Hg2(CN2)Cl2 in P21/c
functional: DFT (r2SCAN)
nearest neighbours (C–N): 1.20 Å
nearest neighbours (Hg–N): 2.06 Å
nearest neighbours (Hg–Cl): 2.37 Å

ZnMn2Cl6 in C2/c
functional: r2SCAN+U+rVV10
nearest neighbours (Zn–Cl): 2.26 Å
nearest neighbours (Mn–Cl): 2.38 Å

Cs₂PuI₄Cl₂ in C2/m
functional: r2SCAN+rVV10
nearest neighbours (Pu–Cl): 2.58 Å
nearest neighbours (Pu–I): 3.00 Å
nearest neighbours (Cs–Cl): 3.52 Å

Na₄CrRh₃S₈ in R3̄m
functional: DFT (r2SCAN)
nearest neighbours (Rh–S): 2.39 Å
nearest neighbours (Cr–S): 2.43 Å
nearest neighbours (Na–S): 2.82 Å

Sr₃Pd₂₀P₆ in Fm3̄m
functional: DFT (r2SCAN)
nearest neighbours (Pd–P): 2.40 Å
nearest neighbours (Sr–Pd): 2.94 Å

C₈H₁₈N₂S in P1̄
functional: r2SCAN+rVV10
nearest neighbours (C–H): 1.09 Å
nearest neighbours (C–N): 1.47 Å
nearest neighbours (N–S): 1.53 Å

Fe₄Rh₅Pd₂ in C2/m
functional: DFT (r2SCAN)
nearest neighbours (Fe–Rh): 2.51 Å
nearest neighbours (Fe–Pd): 2.54 Å

LiBiSe₂ in R3̄m
functional: DFT (r2SCAN)
nearest neighbours (Li–Se): 2.85 Å
nearest neighbours (Bi–Se): 2.95 Å